Simulation summary

TASK run on AuSbSr2 [No. 225], neutral vacancy on the Au sublattice (V_Au), simulation box of 32 atoms (remark: doubtful) finished: total spin magnetic moment of the cell = 1.002 Bohr magnetons
HSE06+D3(BJ) run on Hf3S4Se4V [No. 6], P atom occupying a Se lattice site (P_Se) (site 3 of 4), with 25% phosphorus finished: total spin magnetic moment of the cell = 0.003 Bohr magnetons, highest spin magnetic moment among all atomic sites = 0.195 Bohr magnetons
WC run on 413 MAX phase AlN3Ti4, Ca atom occupying a Ti lattice site (Ca_Ti) (3-fold site), with 12.5% calcium (remark: doubtful: a missing or small moment may come from starting with too little spin, or none) finished: total spin magnetic moment of the cell = 0.000 Bohr magnetons, highest spin magnetic moment among all atomic sites = 0.000 Bohr magnetons
PBEsol run on TiCo4Au [F-43m], Nb substituting for Ti, 1 in 4 (remark: doubtful: two programs disagree under PBEsol) finished: total spin magnetic moment of the cell = 19.06 Bohr magnetons
PBEsol+SOC run on Ba3MgNbO9Ta [No. 156], neutral vacancy on the Ba sublattice (V_Ba) (site 1 of 3), simulation box of 30 atoms finished: total spin magnetic moment of the cell = 1.983 Bohr magnetons, highest spin magnetic moment among all atomic sites = 0.321 Bohr magnetons, max. abs. orbital moment on a single atom = 0.004 Bohr magnetons
optPBE-vdW run on Ba2Br2HgO2 [No. 12], Te atom occupying a Br lattice site (Te_Br), substituted fraction x = 1/8 finished: total spin magnetic moment of the cell = 0.999 Bohr magnetons, highest spin magnetic moment among all atomic sites = 0.354 Bohr magnetons
r²SCAN run on Al3Ga3InN7 [No. 160], neutral vacancy on the Ga sublattice (V_Ga) (site 2 of 3), simulation box of 42 atoms finished: total spin magnetic moment of the cell = 3 Bohr magnetons, highest spin magnetic moment among all atomic sites = 0.618 Bohr magnetons
PBEsol run on F6HfMn [No. 148], Lu atom occupying a Hf lattice site (Lu_Hf), substituted fraction x = 1/4 finished: total spin magnetic moment of the cell = 19 Bohr magnetons, highest spin magnetic moment among all atomic sites = 4.359 Bohr magnetons